We ran r²SCAN+rVV10 on a surface Ta atom (bonded to 5 N, and to F of the adsorbate; 0.5 Å below the adsorbate-free surface's top heavy atom; one of 4 alike) beside reacted SF4 (split into S (on Ta) and 4 × F (on Ta)) on TaN(100) (cubic, clean, distorted) (surface concentration Γ = 0.65 nm⁻²) (remark: the thin slab distorts; the surface is metastable, as it has a lower form; other products may be lower) and found that its distance from Ta to its nearest bonded N neighbour is 2.18 Å, its largest bonded Ta–N distance is 2.30 Å and its length of the Ta-F bond to the adsorbed species is 1.89 Å.